DFT results

* Ag2SiS3 in Cc, -2% uniaxial strain along [010]: HISS calculated smallest direct gap 3.126 eV, total energy per atom referenced to zero strain 1.639 meV per atom, longitudinal stress in uniaxial tension (+) or compression (−) -1.195 GPa
* RuPdNi2Si8 in P4/mmm, No. 123: DFT-r2SCAN D_calc 5.387 g/cc, avg. NN distance r_NN 2.366 Å, lattice parameter a 5.496 Å, cell parameter along the c axis 5.608 Å, ⟨d_NN⟩ (Pd site, 8-fold coordination) 2.466 Å
* MgZn3Se2Te2 in P3m1, No. 156, -1.2% biaxial strain in the (0001) plane: evGW@r²SCAN calculated smallest direct gap 2.282 eV
* IrNiCu2 in P4mm: DFT-PBEsol calculated band-gap energy 0.0 eV
* η-AuSn4 in Ccce, -1.5% uniaxial strain along [100]: DFT-HSE06 (remark: doubtful) total energy per atom referenced to zero strain 0.696 meV per atom
* Ag3AsS4 in Pmn2_1, No. 31: DFT (LDA) (remark: doubtful: it includes the strain energy of another functional's geometry) E_f -0.1 eV per atom
* BaRuAs in P4/nmm, -2% biaxial strain in the (001) plane: DFT-HSE06 near-Fermi-level density of states (DOS, window half-width ≈ 0.2 eV) 0.480 states/eV per atom, total energy per atom referenced to zero strain 9.878 meV per atom, avg. in-plane stress (+ = tension) -2.849 GPa
* Sc2CuIn in P4/mmm, on the lattice of Sc2AuIn: DFT-r2SCAN avg. NN distance r_NN 2.940 Å, ⟨d_NN⟩ (Cu site, 8-fold coordination) 2.862 Å
* Hf2VSi2Ge in Cmmm, No. 65: DFT-HSE06 (remark: without LO-TO splitting) highest-frequency Γ mode without LO–TO splitting 360 cm^-1
* Cs2SeI4 in I4/mmm: PET-OMAD-S+D3(BJ) (machine-learned potential) atomic volume 44 Å³ per atom
* HfZr2S2Se4 in P3m1, -0.75% biaxial strain in the (0001) plane: rVV10 atomic volume 25 Å³ per atom
* CaIn2S4 in Cccm: DFT-PBEsol frequency of the lowest Γ-point optical mode (negative values denote imaginary frequencies) 49.13 cm^-1, ⟨ε_∞⟩ 6.620, average lattice thermal conductivity at 300 K 1.717 W m-1 K-1, average lattice thermal conductivity of the isotopically pure crystal at 300 K 1.722 W m-1 K-1, directionally averaged long-wavelength refractive index 2.573